* Rb₂In₂PoTe (P1̄, triclinic): BEEF-vdW (remark: doubtful: it includes the strain energy of another functional's geometry) ΔE_mix vs. Cmcm RbInPo and Cmcm RbInTe 1.413 meV atom⁻¹